First-principles data

cubic Al1 Ni1 (space group #221), substitutional Ni on the Al sublattice at an anti-phase boundary on (112), one half-crystal displaced by 1/2[11-1] relative to the other | DFT-r2SCAN | Bader charge of Ni (on the site nearest the fault plane): -0.86 e | distance from Ni to its nearest atom (on the site nearest the fault plane): 2.416 Å | Bader charge of Ni (far from the fault): -0.22 e | distance from Ni to its nearest atom (far from the fault): 2.496 Å | relaxation volume (far from the fault): -3.0 Å³
rupture of the Si–N bond of Si(NHSiH3)2(OH)-NHSiH3 (a model cluster for silicon nitride) by a water molecule with the aid of the F⁻ anion in aqueous solution, 3 added explicit waters, c(etchant) = 1 mol/L, along the associative path | ωB97M-V/C-PCM//B3LYP-D4 (remark: this method missed its lab check; the change with temperature is unreliable; ωB97M-V's Si-N barriers are far below those from measured etch rates) | log10 of the Eyring rate per bond in s⁻¹ (80 °C, 1 mol/L of etchant): -2.8
surface decomposition of SiClF3* to SiClF2* + F* on the Si termination of tetragonal-phase WSi2(112) | optB88-vdW//rev-vdW-DF2 (remark: not checked against measurements) | reaction energy (each species adsorbed separately): -1.11 eV
non-crystalline In–Ga–Zn oxide with [In]:[Ga]:[Zn] = 4:2:3, O atom (bonded to 1 In, 1 Ga and 1 Zn; 3.32 Å from the defect) at an O vacancy (charge 0; the missing O was bonded to 3 In and 1 Zn; nearest metals In at 1.9 Å, In at 2.2 Å, Zn at 2.3 Å, In at 2.3 Å and Zn at 3.2 Å) | HSE06 on r2SCAN geometries (remark: such values missed their lab check; a learned potential made the glass; it may ionize in a larger cell) | quadrupole coupling C_Q of ¹⁷O: 3.83 MHz
initially bare GaAs(110), after adsorbing 0.7 HF per nm², 1.35 nm² cell | r2SCAN+rVV10 (remark: from a provisional projection) | mean F-Ga ICOHP (added F bonded to 1 Ga): -6.49 eV | mean F-Ga bond order ICOBI (added F bonded to 1 Ga): 0.65
cubic Rh (space group #225), {100}-microfaceted close-packed step (A step) on the (111) surface, unreconstructed monolayer-high step modeled by a (112) vicinal slab with 6.2 Å terraces, at the Rh site having 10 neighbors within a radius of 3.20 Å | DFT-PBEsol | outward displacement from the bulk site (normal to the vicinal surface): 0.05 Å | mean change in its bond lengths from the bulk: -0.1 % | centre of its occupied d states (relative to the Fermi level): -2.69 eV
amorphous phase of InGaZnO4 (270 K/ps quench), O atom (neighbours Ga at 1.82 Å (which has 4 O), In at 2.10 Å (5 O), In at 2.25 Å (6 O); 2.72 Å from the defect) at interstitial H (charge -1; as H on metal; nearest metals In at 1.8 Å, In at 1.9 Å, In at 2.6 Å, Zn at 3.2 Å and In at 3.6 Å) | r2SCAN ΔSCF (remark: not checked against measurements; a learned potential made the glass; usually not the lowest form at this charge; without the cell's charged background, about 0.2 eV higher per unit of positive charge) | core-level O 1s binding-energy shift (relative to its element's mean in the defect-free film): -0.02 eV
dissociative electron attachment to gas-phase TaCl5(py) yielding Cl⁻ and TaCl4(py), py: pyridine | B2GP-PLYP-D3(BJ)//ωB97X-D3(BJ) (remark: not checked against measurements) | thermochemical threshold energy at 0 K: 0.34 eV
the gas-phase dissociative ionization e⁻ + AlCl(OiPr) → AlCl⁺ + OiPr + 2 e⁻ | CCSD(T)//ωB97X-D3(BJ) (remark: not checked against measurements) | thermochemical threshold energy at 0 K: 12.17 eV
the gas-phase ion-pair formation e⁻ + WO2Me → W(O)Me⁺ + O⁻ + e⁻ | r2SCAN-D4//ωB97X-D3(BJ) (remark: not checked against measurements) | thermochemical threshold energy at 0 K: 13.65 eV
tetragonal Ag1 Pt5 Si1 (space group #123), r2SCAN-relaxed structure | HSE06 + Boltzmann transport with a constant mean free path (remark: the same calculation in r2SCAN missed its lab check; the mean Hall coefficient's sign depends on the scattering that is assumed; may not be converged) | ordinary weak-field Hall coefficient at 295 K (negative if electron-like) (field along a): 0.557 ×10⁻¹⁰ m³/C | ordinary weak-field Hall coefficient at 295 K (negative if electron-like) (field along c): 0.127 ×10⁻¹⁰ m³/C | ordinary weak-field Hall coefficient at 295 K (negative if electron-like) (averaged over directions): 0.414 ×10⁻¹⁰ m³/C
N2O on a clean silicon (100) surface, p(2×2) reconstruction with asymmetric (buckled) dimers, coverage 0.85 per nm², reacted: split into N2 (unbound) and O (on Si), 1 N-O bond opened | r2SCAN+rVV10 (remark: this method missed its lab check; other products may be lower) | reactive adsorption energy from the gas (negative if exothermic): -4.30 eV
the gas-phase dissociation PCl2(OtBu)⁺ → PCl2⁺ + OtBu | ωB97M-V//ωB97X-D3(BJ) (remark: not checked against measurements) | dissociation energy at 0 K: 3.37 eV
Ga-Zn-O in the amorphous phase (Ga:Zn at. ratio 1:1), Zn atom (neighbours O at 1.91, 1.91 and 2.00 Å; nearest metal Zn at 2.80 Å; 4.52 Å from the defect) at an O vacancy (charge +1; the missing O was bonded to 2 Ga and 1 Zn; nearest metals Ga at 1.9 Å, Zn at 1.9 Å, Ga at 2.5 Å, Zn at 3.0 Å and Ga at 3.4 Å) | DFT-r2SCAN (remark: a learned potential made the glass; this form is never the stable one in HSE06) | net s spin on the atom (in its PAW sphere): 0.001 electrons | net p spin on the atom (in its PAW sphere): 0.001 electrons | net d spin on the atom (in its PAW sphere): 0.001 electrons
bare Ir(111), C atom (in C14H17Ru; bonded to 3 C, and to Ir of the surface) of reacted Ru(EtCp)2 (split into C14H17Ru (on Ir) and H (on Ir)), coverage 0.98 per nm² | r2SCAN ΔSCF on r2SCAN+rVV10 geometries (remark: not checked against measurements; other products may be lower) | core-level C 1s binding-energy shift (relative to C bonded to 3 C and Ru in gaseous Ru(EtCp)2, after adding the adsorbate-free surface's work function): -0.06 eV | initial-state part of the C 1s shift (relative to C bonded to 3 C and Ru in gaseous Ru(EtCp)2, after adding the adsorbate-free surface's work function): 2.36 eV | final-state (screening) part of the C 1s shift (relative to C bonded to 3 C and Ru in gaseous Ru(EtCp)2, after adding the adsorbate-free surface's work function): -2.42 eV
cubic Ir4 Sn4 Sr3 (space group #217), r2SCAN-relaxed structure | DFT-PBEsol | product ρλ of resistivity and mean free path (constant mean free path): 29.2 ×10⁻¹⁶ Ω m²